Calculated properties

(100) cubic Mg2Gd surface (#227), terminated by half a layer of Mg, with Gd beneath by r2SCAN => sphere-integrated magnetic moment of the topmost gadolinium atoms 7.58 μB